Simulation summary

When dysprosium iridium ruthenium silicide (Dy2IrRu3Si4) (C222, orthorhombic) is calculated with PBEsol, the lattice parameter a is 5.819 Å, the cell parameter along the b axis is 9.590 Å, the unit-cell parameter c is 5.819 Å, the calculated density is 9.540 g/cm³ and the mean nearest-neighbour distance is 2.513 Å.